Computed values

compound, symmetry, system, theory, remark, volume [Å³ per atom]
HfZrS4, P-3m1, superlattice with a 4 + 4 repeat, PET-OMat-S+D3(BJ) (machine-learned potential), -, 21.7
In3Ga3P2As2Sb2, Pmn2_1, superlattice with a 2 + 2 repeat, PET-MAD-S 1.6+D3(BJ) (machine-learned potential), -, 26.1
PtSeTe, P3m1, -, DFT-PBEsol, -, 21.8
ScInO3, P3m1, superlattice with a 1 + 1 repeat, MACE-MPA-0 (machine-learned potential), -, 12.2
TiSiC2, P6_3mc, -, MACE-MPA-0+D3(BJ) (machine-learned potential), -, 11.5
Ag4TiS4, I-42m, -, DFT (LDA), doubtful: it relaxed to a cell whose proportions differ from the given one's by over 8%, 18.9
HfSnGeSiO8, Cmmm, 2 + 2 superlattice, MACE-MPA-0 (machine-learned potential), -, 10.7
epsilon-Ni3N, -, -, DFT-PBEsol, -, 9.5
Ti2NbVCr2N6, P3m1, superlattice with a 1 + 1 repeat, DFT-PBEsol, -, 9.1
Sn2S2TeSe, P3m1, superlattice with a 2 + 2 repeat, PBE+D3(BJ), -, 25.2
InGaP2, Pca21, 2 + 2 superlattice, MACE-MPA-0 (machine-learned potential), -, 23.7
RbLiSe2, P6_3/mmc, -, DFT-PBEsol, -, 27.8